First-principles data

the gas-phase reaction MoO2Br2 + Si(NH2)(OSiH3)3 → MoO(OSi(OSiH3)3)(NH2)Br2 (second reactant: a molecular model of an amino group on oxide; surface modeled: silicon oxynitride) was studied in ωB97X-D3(BJ) (remark: the new group bends back onto the metal, which a surface may not allow), where its q_Hirshfeld(Mo) in the product equals 0.87 e and its reaction-centre Si charge in the product by Hirshfeld partitioning equals 0.58 e.

Within ωB97X-D3(BJ), the gas-phase reaction MoCp2 + C6H5OH → MoH(OC6H5)Cp2 (second reactant: a molecular model of a phenolic hydroxyl; surface modeled: an oxidised carbon mask, or a resist) is found to have a q_Hirshfeld(Mo) in the product of 0.49 e.